DFT-r2SCAN predicts that Cu3O4 (Pm-3n) has a magnetic moment of 0.0 μB/atom.
DFT-r2SCAN gives TaReOsAl (F-43m) a magnetic moment of 0.0 μB/atom.
DFT-r2SCAN gives Mn3Pd4Te4 (P-43m) a magnetic moment of 1.2 μB/atom.
DFT-r2SCAN predicts that Zn2MoSiN4 (Pc) has a magnetic moment of 0.0 μB/atom.